Sr₂Mn₁₂P₇ (P6̄) by r2SCAN → free-carrier plasma frequency 1.01 eV, square root of the mean-square Fermi velocity 1.03 ×10⁵ m/s, product of resistivity and mean free path 55.8 ×10⁻¹⁶ Ω m², ωp,min 0.95 eV, highest plasma frequency ωp in any direction 1.12 eV, ρλ product along the best axis 49.8 ×10⁻¹⁶ Ω m²
Ba₄MgGe₂N₆ (Fddd) by r2SCAN → average Bader volume of Ba 25.4 Å³, average Bader volume of Mg 6.9 Å³, average Bader volume of Ge 9.4 Å³, average Bader volume of N 18.9 Å³